First-principles data

Q: What does vdW-DF give for CaZnMn4Se8 [F-43m] (remark: not the ground state; doubtful: it includes the strain energy of another functional's geometry)?
A: The energy relative to the composition-weighted average of ZnMn₂Se₄ and CaMn₂Se₄ in their Fd3̄m forms is 0.956 meV per atom.